DFT results

formula & space group & case & functional & remark & result \\
\hline
aqueous conversion of [Cu(C6H4O2)(H2O)2] (distorted tetrahedral, doublet, ligand bound by 2 phenolic O) to [Cu(C6H4O2)(H2O)] (T-shaped, doublet, ligand bound by 2 phenolic O) & - & balanced by liquid water; ligand, in any protonation state: catecholate & LC-ωPBE-D3(BJ)/SMD//B3LYP-D4 with no outer waters & not checked against measurements; a ligand is largely a radical, so the oxidation state is only formal & standard Gibbs energy change at 25 °C -13.5 kJ mol⁻¹ \\
model of the nitrided Si(001)–SiO$_{2}$ interface & - & Si atom (bonded to 1 H at 1.50 Å, 1 N at 1.75 Å and 2 Si at 2.33 to 2.35 Å; bonded to the added H; 1.3 Å into the Si from the interface) at a regular Si-Si bond with added H (charge -1; 1.2 Å into the Si from the interface) in a stack & HSE06 ΔSCF & atoms' shifts narrowly missed their lab check; one small model of the interface; atoms move off their sites; the frozen core made Si's shifts 12% too large in test molecules & Si 2p CLS vs. the average BE inside defect-free Si 0.35 eV \\
monoclinic HfO2 & P21/c & Au on Hf's site, net spin 0 μB at charge +1 and 1 μB at charge 0, in a metastable form at charge 0 & DD-r2SCAN & one charge is never the lowest (negative U); such values missed their lab check & energy released on relaxing charge state +1 from the equilibrium geometry of charge state 0 to its own 1.29 eV; Huang–Rhys factor S for relaxation in charge state +1 from the geometry of charge state 0 25; effective phonon energy at charge +1, +1/0 configuration coordinate 46 meV; energy released on relaxing charge state 0 from the equilibrium geometry of charge state +1 to its own 1.37 eV; Huang–Rhys factor S for relaxation in charge state 0 from the geometry of charge state +1 31; effective phonon energy at charge 0, +1/0 configuration coordinate 39 meV \\
the Al adatom on Al-terminated D022 Al3Hf(101) & - & ideal cut, lowest-energy termination & r²SCAN & not checked against measurements & Vineyard pre-exponential factor of the jump rate along [010] 32 THz; absolute value of the imaginary vibrational frequency at the transition state, along [010] 2.2 THz \\
palladium adatom on a (10-11)-oriented, Pd-terminated surface of Fe$_{2}$P-structure Pd$_{2}$Si & - & ideal cut, lowest-energy termination & PBEsol + transition-state theory with r2SCAN vibrations & the same calculation in r2SCAN missed its lab check on pure metals' adatoms; the vibrations may not be converged with the k-points; the crystal distorts easily, so it may depend on the cell; may be far off, as the crystal is nearly unstable; the path runs obliquely to this direction & base-10 logarithm of the defect diffusion coefficient (cm²/s) across [010] at 300 °C -12.1 \\
the gas-phase dissociative ionization e⁻ + Co(SiCl3) → Co + SiCl3⁺ + 2 e⁻ & - & - & ωB97M-V//ωB97X-D3(BJ) & not checked against measurements & thermodynamic energy threshold E$_{thr}$ at 0 K 10.61 eV \\
first transition state in the aqueous cleavage of the Si-O bond of Si(OSiH3)2F-OSiH3 (a cluster model of SiO2) by H2O2 (keeping its O-O bond) & - & 3 further explicit waters, etchant at 1 mol/L, associative path; at this point: Si-O forms and H transfer & B3LYP-D4/C-PCM & - & length of the Si–O bond to the leaving group 1.633 Å; absolute value of the imaginary frequency 351 cm^-1; bond-forming Si–O distance 1.936 Å; entering group–reaction centre–leaving group angle 90 degrees \\
H/Si(100)-(2×1) at one H per dimer atom & - & reaction Si-H* + Mo(NMe2)4 → Si-Mo(NMe2)3* + HNMe2 (Mo(NMe2)4 = tetrakis(dimethylamido)molybdenum), 1.18 nm² cell, gas at 10 Pa & transition-state theory on r2SCAN+rVV10 & this method missed its lab check on sticking probabilities; a higher saddle may lie on the way & log10 of the reactive sticking probability at 250 °C -5.8 \\
a-Si$_{3}$N$_{4}$ surface bearing 4.3 NH$_{2}$ groups and 4.3 NH groups per nm² & - & reaction Hhfac → hfac* + H* (by O-H scission, opening one of the surface's Si-N bonds; Hhfac = hexafluoroacetylacetone (enol)), 1.16 nm² cell, gas at 10 Pa & transition-state theory on optB88-vdW//r2SCAN+rVV10 & r2SCAN+rVV10 missed its lab check on sticking probabilities; its edge-sharing tetrahedra may be unusually reactive; one patch of a glass that a learned potential made; the slab has a lower form; with estimated vibrations & log10 of the rate constant from the adsorbed state in s⁻¹ at 250 °C 11.1 \\
interstitial-site O at the 70° asymmetric boundary joining (10 -6 -4 1) and (8 -6 -2 -9) grain surfaces in Ru (hcp) & - & site ranked 85 of 137 from the most stable by a learned potential, 0.99 solute atoms per nm² & RPBE & not checked against measurements & segregation energy relative to the most stable bulk Ru site (negative = bound) -0.83 eV \\
zinc-blende GaAs & - & C-for-Ga substitution (C$_\text{Ga}$), neutral, 1 unpaired electron, 1e20 defects/cm³ & PBEsol (partly with r2SCAN force constants) + T-matrix and Boltzmann transport & the same calculation in r2SCAN missed its lab check; leaves out scattering by the defect's spin or reorientation; the change in the bonds probably reaches beyond the atoms calculated; from a small supercell, whose images affect the defect strongly & lattice thermal conductivity suppression (1 − κ$_{L}$/κ$_{L}$,0) at 300 K 28 %; added lattice thermal resistivity Δ(1/κ$_{L}$) at 300 K 11 m K/kW \\
1,2,4-triazole adsorbed on dried amorphous SiO2, with strained, exposed Si and 1.4 free OH per nm² & - & coverage 0.69 per nm², intact & r2SCAN+rVV10 & one small patch, and a learned potential made the glass; the surface is metastable, as it has a lower form & Bader charge on the adsorbate (net, positive for electron loss) 0.06 e; VL shift upon adsorption -1.19 eV \\
H-passivated In$_{0.5}$Ga$_{0.5}$P(001) with a 2×2 reconstruction & - & reaction Zn(CH3)2(g) + H* → ZnCH3* + CH4(g) (exchange with a surface group; the molecule's C atom bonds to the surface group's H atom, and the rest of the molecule stays on the surface) at a surface P atom, one H on each dimer, 1.28 nm² cell & ωB97M-V//r2SCAN+rVV10 & not checked against measurements; one random arrangement of the alloy & activation energy with respect to the adsorbed reactant 1.26 eV; saddle-point energy relative to the separated reactants 0.66 eV; reverse barrier from the adsorbed products 1.86 eV; energetic span of the reaction path, desorption included (largest rise from any state to a later one) 1.26 eV \\
the gas-phase ion-pair formation e⁻ + MoF3Cl → MoF3⁺ + Cl⁻ + e⁻ & - & - & PBE0-D3(BJ)//ωB97X-D3(BJ) & not checked against measurements & thermodynamic energy threshold E$_{thr}$ at 0 K 9.33 eV \\
indium gallium oxide (amorphous, 1 In per 1 Ga) & - & In atom (bonded to 6 O; 3.60 Å from the defect) at an O vacancy (charge 0; the missing O was bonded to 1 In and 2 Ga; nearest metals Ga at 1.6 Å, In at 1.6 Å, Ga at 2.7 Å, Ga at 3.0 Å and In at 3.2 Å) & r²SCAN & such values missed their lab check, which had only other elements; a learned potential made the glass & ¹¹⁵In nuclear quadrupole coupling constant (C_Q) -261 MHz; η$_{Q}$ 0.41 \\
InGaZnO4 (R3m) with Si on 25% of the Zn sites (3.1×10²¹ cm⁻³) & - & crystal with Ga and Zn in separate layers, periodic array of neutral dopants, at the undoped r2SCAN lattice, no spin-orbit coupling & LAK on r2SCAN geometries & the same calculation in HSE06 missed its lab check & optical band gap widening of the undoped host with the same number of electrons in the rigid-band model 2.670 eV; optical effective mass for the same electron doping modeled by a rigid Fermi-level shift in the undoped host 0.780 m_e; bare plasma frequency ω$_{p}$ of the pristine host under rigid-band n-type doping to the same carrier density 3.29 eV \\
amorphous InGaZnO4 & - & O atom (bonded to 1 In, 2 Ga and 1 Zn; 2.65 Å from the defect) at an O vacancy holding one H (charge +1; as H on metal; the missing O was bonded to 3 In and 1 Zn; nearest metals Zn at 1.8 Å, In at 2.2 Å, In at 2.3 Å, In at 2.5 Å and Zn at 3.0 Å) & LAK on r2SCAN geometries & such values missed their lab check; a learned potential made the glass & oxygen-17 quadrupolar coupling C_Q 1.34 MHz \\
protolytic elimination of HCl from SiH$_{2}$Cl$_{2}$ + N$_{2}$H$_{4}$ to form SiH$_{2}$ClNHNH$_{2}$ in the gas phase & - & - & PW6B95-D3(BJ)//ωB97X-D3(BJ) & - & enthalpy of reaction at 298 K 28.1 kJ mol⁻¹ \\
intact O$_{2}$ molecule in the interstitial space of amorphous In–Ga–Zn oxide (In/Ga/Zn = 2/3/1) & - & at a site beside a void where it rests at charge 0 as a triplet O2 molecule, with O bonded to no metal, and O bonded to no metal, Fermi level at the conduction band minimum, against O2 gas & HISS & a learned potential made the glass; not checked against measurements, and a related check on crystals missed; without dispersion; one site in one model & E^f (q = 0) 1.19 eV; E^f (q = -1) -0.14 eV \\
thermal (plasma-free) ALD of Mo on Mo(110), Mo(C$_{6}$H$_{6}$)$_{2}$ + CH$_{3}$CH$_{2}$OH chemistry & - & doses: 10 Pa for 2 s then 100 Pa for 10 s, with 5 s purges & a mean-field microkinetic model on rev-vdW-DF2 (worse than guessing on published processes) & this model missed its lab check; the model has no sink for the precursor's carbon, so any that stays limits growth; no growth of Mo, with solid C favoured; that may be false, as this functional puts deposition too far uphill & net areal density of Mo atoms added per cycle at 200 °C 0.00 atoms/nm²; net areal density of Mo atoms added per cycle at 300 °C 0.00 atoms/nm² \\
gas-phase reaction GeEt4 + H2S → GeEt3(SH) + C2H6 & - & - & ωB97M(2)//PBE0-D3(BJ) & not checked against measurements & reaction enthalpy at 298 K -74.0 kJ mol⁻¹ \\
rutile-type TiO$_{2}$ with 2 In and 2 Ta substituted on the Ti sublattice per 8-formula-unit cell & - & lowest arrangement found, stress-free, space group Ima2, the ideal rutile cell's axes a ≤ b & PBEsol on r2SCAN+rVV10 geometries & not checked against measurements & average titanium Born charge along a 6.13 e; average Born dynamical charge of Ti along b 6.13 e; mean Ti Born charge Z* parallel to the c axis 6.44 e; average tantalum Born charge along a 6.59 e; average Born dynamical charge of Ta along b 6.59 e; mean Ta Born charge Z* parallel to the c axis 8.64 e \\
third intermediate in the aqueous cleavage of the Si-N bond of Si(NH2)3-NHSi(CH3)3 (a cluster model of SiCN) by water (helped by H3PO4) & - & 3 further explicit waters, etchant at 1 mol/L, associative path; at this point: adduct & B3LYP-D4/C-PCM & - & length of the Si–N bond to the leaving group 1.705 Å; Si–O bond distance (new bond) 1.640 Å; angle between the newly bound group and the leaving group at the reaction center 127 degrees \\
La$_{3}$TiSb$_{5}$ (lanthanum titanium antimonide) & P6$_{3}$/mcm & r2SCAN structure & LAK & without dispersion, so weakly bound layers or chains may lie too far apart & average Fermi velocity 6.85 ×10⁵ m/s \\
conversion of acac* and O* into CH$_{3}$C(O)CC(CH$_{3}$)O* and OH* over Ir(211) & - & acac: acetylacetonate & RPBE//rev-vdW-DF2 & a much lower path may exist & energy barrier measured from the isolated adsorbed reactants 2.28 eV \\
cubic diamond (C) & - & substitutional H atom (H$_\text{C}$), neutral, 1 unpaired electron, H relaxed off the site & PBEsol & its small supercell probably lowers the symmetry; from a small supercell, whose images affect the defect strongly & on-site force constant of H along the softest direction 5.1 eV/Å²; H self-force constant in the principal direction of intermediate stiffness 6.2 eV/Å²; maximum principal value of the onsite force-constant tensor Φ$_{ii}$ of the hydrogen atom 33.2 eV/Å² \\
Al3Nb & I4/mmm & jump of one host Al atom into a neighboring Al vacancy, 2.88 Å jump with fractional vector -0.5, 0, -0.25, from the 2b Al site to the 4d Al site, D022 structure & RPBE & not checked against measurements & migration barrier 0.76 eV; reverse migration barrier 1.17 eV \\
AlH/Ni(111) & - & - & rev-vdW-DF2 & - & minimum adsorbate–surface Al–Ni distance 2.36 Å; intramolecular Al–H bond length of the adsorbed species 1.59 Å \\
an isolated pair of neutral Ni and Ag atoms & - & lowest electronic state found, spin-unrestricted & scalar-relativistic r2SCAN & - & net number of unpaired electrons at 0.3 Å 1; net number of unpaired electrons at 0.35 Å 1; net number of unpaired electrons at 0.4 Å 3; net number of unpaired electrons at 0.45 Å 1; net number of unpaired electrons at 0.5 Å 1; net number of unpaired electrons at 0.6 Å 1 \\
amorphous In-Ga-Zn oxide (In:Ga:Zn = 1:1:4) & - & O atom (bonded to 1 In and 2 Zn; to 1 In and 3 Zn without the defect; 3.51 Å from the defect) at interstitial H (charge +1; as a hydroxyl; nearest metals Zn at 2.5 Å, In at 2.6 Å, Ga at 2.7 Å, In at 2.8 Å and Zn at 2.9 Å) & LAK on r2SCAN geometries & such values missed their lab check; a learned potential made the glass & oxygen-17 quadrupolar coupling C_Q 3.15 MHz \\
fluorine interstitial defect in a-In-Ga-O, In/Ga = 1/2 & - & at a site where it rests at charge -1 as a fluoride ion, with F bonded to In at 2.10 Å, In at 2.10 Å, Fermi level at the conduction band minimum, against ½F2 & DD-PBE0 & a learned potential made the glass; not checked against measurements; one site in one model & E^f (q = -1) -3.72 eV \\
wurtzite-phase Al$_{0.67}$Sc$_{0.33}$N(0001) layer between two aluminum (111) contacts held at the same potential & - & 8 cation planes thick, ordered alloy with zigzag chains of the rarer cation, fcc Al strained to fit the film, abrupt single-domain model, with 1/3 F added for each outermost cation at its top interface, polarized toward the top interface & r2SCAN+rVV10 & not checked against measurements; an electrode reconstructed & through-thickness electric field in the film (positive along P, negative against it) -0.4 MV/cm \\